First-principles data

compound & functional & remark & 0 K thermochemical threshold energy [eV] \\
\hline
the gas-phase dissociative electron attachment e⁻ + ZrCp(NH2)2 → Zr(NH2)2⁻ + Cp & B2GP-PLYP-D3(BJ)//ωB97X-D3(BJ) & not checked against measurements; spin-contaminated & 4.28 \\
gas-phase ion-pair formation e⁻ + GaMe2(OMe) → GaMe(OMe)⁺ + CH3⁻ + e⁻ & ωB97M-V//ωB97X-D3(BJ) & not checked against measurements & 9.70 \\
loss of O⁻ from TiOBr$_2$ on gas-phase electron attachment to leave neutral TiBr$_2$ & PBE0-D3(BJ)//ωB97X-D3(BJ) & not checked against measurements & 4.91 \\
reaction MoOCl(OH)(g) + e⁻ → MoOCl(g) + OH⁻(g) & CCSD(T)//ωB97X-D3(BJ) & not checked against measurements; some of this molecule's thresholds have a large triples correction & 2.77 \\